CdAg2GeTe4 (I-4, tetragonal) by QSGW -> theoretical energy band gap 1.19 eV
hexagonal lithium zinc antimonide (P63mc, hexagonal) by r²SCAN -> bulk modulus 51 GPa
europium(II) carbonate (Pnma, orthorhombic) by HSE -> phonon MFP at 50% of cumulative κL at 300 K from the HSE06 Boltzmann transport equation 14.3 nm, 4ph share of the total scattering rate of heat-carrying phonons at 300 K (HSE06 phonon BTE) 12.8 %
MgHfN2 (I41/amd), temperature: 750 by r²SCAN -> κL along the highest-κ direction at 750 K (r2SCAN, BTE) 5.45 W/(m K), direction-averaged phonon thermal conductivity of the isotopically pure crystal at 750 K from the Boltzmann transport equation with r2SCAN 5.32 W/(m K), four-phonon (4ph) share of scattering among the phonons responsible for heat transport at 750 K from the Peierls–Boltzmann equation in r2SCAN 22.78 %, cutoff MFP giving half of the total lattice thermal conductivity at 750 K by the BTE with the r2SCAN meta-GGA 58.7 nm, κph,a (750 K, r2SCAN BTE) 5.45 W/(m K), lattice thermal conductivity along the b axis at 750 K (BTE, r2SCAN) 5.45 W/(m K)
strontium bismuth oxide SrBiO3 (R3, rhombohedral) by strained cells' stresses (r2SCAN) -> P-wave modulus M as provided to AMSET 143 GPa
Ag2TeI4 (C2/m, monoclinic), (001) slab by r2SCAN+rVV10 (remark: perhaps lowered by a distortion) -> surface formation energy 0.17 J/m^2
ScCrC2 (P63/mmc), (10-12) surface by r²SCAN -> surface formation energy 2.07 J/m^2
barium americium titanium oxide Ba2AmTiO6 (P4/mmm, tetragonal) by HSE -> theoretical Eg^dir 2.57 eV